Calculated properties

The initial uptake of bis(ethylcyclopentadienyl)ruthenium with no inhibitor on bare Ru(0001) versus amorphous Si3N4 with 4.3 F and 4.3 NH per nm² (precursor at 10 Pa) was studied in transition-state theory on rev-vdW-DF2//r2SCAN+rVV10 (no better than guessing on published processes) (remark: this method missed its lab check on sticking probabilities; first steps on ideal surfaces, not a film's selectivity; one patch of a glass that a learned potential made; the limits are for a further step that takes 1 s or no time; the slab has a lower form; this approach missed its lab check on selectivity; uptake on Ru(0001) may be too high), where its lower limit of log10 of the uptake rate on Ru(0001) over that on fluorinated Si3N4 at 150 °C equals 24.3 and its upper estimate of the decadic logarithm of the uptake-rate ratio of Ru(0001) to fluorinated Si3N4 at 150 °C equals 26.4.